Computed values

According to DFT (PBEsol), monoclinic In2Si2O7 (space group C2/m) ((001) in-plane biaxial strain of +1%) has a longest distance from In to its first shell of neighbours of 2.263 Å and a strain normal to the (001) plane of -1.101 %.